Simulation summary

compound  symmetry  case  theory  result
F5 O1 Sn2  No. 12  Se at the O position (Se_O), 1 in 4  r²SCAN+rVV10  energy of substitution 3.85 eV
Cu5 Ge1  No. 12  -  PBEsol  density of states within about 0.2 eV of the Fermi energy 0.300 states/eV per atom; Voigt–Reuss–Hill shear modulus 45.25 GPa; VRH Young's modulus 123.8 GPa; Poisson's ratio (Hill) 0.368; isotropic aggregate VP 4.876 km/s; transverse acoustic velocity vT in polycrystalline form 2.231 km/s
Cd2 Cu1 In1 Se4  No. 8  (010) facet, 4.2 Å film  PBEsol  ionization potential 5.22 eV
ordered Mg0.5Cd0.5S  No. 115  -  PBEsol+D3(BJ)  Voigt–Reuss–Hill shear modulus 16.26 GPa; VRH Young's modulus 44.89 GPa; mixing enthalpy with respect to F-43m CdS and F-43m MgS -0.757 meV per atom; Poisson's ratio (Hill) 0.380; isotropic aggregate VP 4.859 km/s; transverse acoustic velocity vT in polycrystalline form 2.135 km/s